Calculated properties

Within HSE03, the (110) surface of HfY2P3 in I4/mmm, #139 (13.6 Å thick layer) (remark: doubtful: it includes the strain energy of another functional's geometry) is found to have a γ_surf of 0.71 J m-2.
Pd(Pt)⁰ in SnPdPtRh in Pmmm, #47 (32-atom supercell, elemental reference states) was studied in DFT (r2SCAN), where its formation enthalpy equals 0.03 eV.
BeZn3Te2S2 in Cmm2 was studied in hybrid DFT (HSE06), where its me* equals 0.23 mₑ.
Within DFT-PBEsol, Gd substituting for Ca in CaF2 in Pnma (1 in 8) (remark: doubtful) is found to have a net μ_spin per cell of 6.248 μ_B and a largest atomic spin magnetic moment of 6.254 μ_B.
Si(Sb) (next to 4 Ga) in AlGa3PSb3 in Amm2, #38 (sublattice concentration 1/12) was studied in hybrid DFT (HSE06), where its calculated largest eigenvalue gap in the neighborhood of the Fermi level equals 0.621 eV and its calculated E_gap (HOMO-LUMO) equals 0.000 eV.
Within rMS-RPBEl, a (010) thin film of Y2CaTe3 (thickness: approx. 9 Å) is found to have a work function Φ of 2.50 eV.
The (10-10) surface of palladium trifluoride in P321, #150 (6.3 Å thick layer) was studied in hybrid DFT (HSE06), where its calculated energy gap equals 0.72 eV.
In2AlGa3Sb3As3 in P1, #1 was studied in DFT (LDA) (remark: doubtful: it includes the strain energy of another functional's geometry), where its heat of formation equals -0.17 eV atom⁻¹.
Within DFT (r2SCAN), SnCuSb in P3m1, #156 is found to have a calculated energy gap of 0.00 eV.
Lu4C3 in I-43d, #220 was studied in hybrid DFT (HSE06), where its hole eff. mass (directional harmonic avg.) equals 0.208 mₑ, its polycrystalline shear modulus in the Voigt-Reuss-Hill approximation equals 47.60 GPa, its polycrystalline Young's modulus (Hill) equals 122.8 GPa, its second-order elastic constant C11 equals 158.7 GPa, its second-order elastic constant C12 equals 67.11 GPa and its second-order elastic constant C44 equals 48.85 GPa.
The (010) surface of Pd3As2 in Ibam, #72 (5.1 Å thick layer) was studied in DFT-PBEsol, where its γ_surf equals 0.80 J m-2.
Within rSCAN, zirconium molybdate in C2/m, #12 (remark: doubtful: it includes the strain energy of another functional's geometry) is found to have a heat of formation of -2.59 eV atom⁻¹.